Computed values

bare SnO2(110) in the rutile structure, ordered monolayer of the sulfonic acid C6H6O3S (R-SO3H → RSO3* + H*, R = phenyl, H* on a surface anion)
functional: BEEF-vdW on rev-vdW-DF2 geometries
remark: not checked against measurements; sensitive to the slab's thickness; a small difference, which magnifies errors; at one density or more, not every molecule is bonded to the surface
reaction energy per added molecule (on going from 3.11 to 4.66 per nm², negative if favourable): -0.2 eV

pristine (111) facet of Ni, ordered monolayer of the sulfonic acid C6H6O3S (R-SO3H → RSO3* + ½ H2, R = phenyl)
functional: BEEF-vdW on rev-vdW-DF2 geometries
remark: not checked against measurements; a small difference, which magnifies errors
reaction energy per added molecule (on going from 3.21 to 3.85 per nm², negative if favourable): -0.9 eV
reaction energy per added molecule (on going from 3.85 to 4.81 per nm², negative if favourable): 0.0 eV

bare AlN(10-10), ordered monolayer of the phosphonic acid C6H7O3P (R-PO(OH)2 → RPO3H* + H*, R = phenyl, H* on a surface anion)
functional: r²SCAN+rVV10 on rev-vdW-DF2 geometries
remark: not checked against measurements; a small difference, which magnifies errors; at one density or more, protons moved, so the layer isn't quite the equation's product; at one density or more, the molecules pull a cation off the surface, and may etch it
reaction energy per added molecule (on going from 3.24 to 4.32 per nm², negative if favourable): -3.4 eV

bare α-Al2O3(1-102), ordered monolayer of C6H6O (R-OH → RO* + H*, R = phenyl, H* on a surface anion)
functional: optB88-vdW on rev-vdW-DF2 geometries
remark: not checked against measurements; a small difference, which magnifies errors
reaction energy per added molecule (on going from 2.74 to 4.11 per nm², negative if favourable): -2.3 eV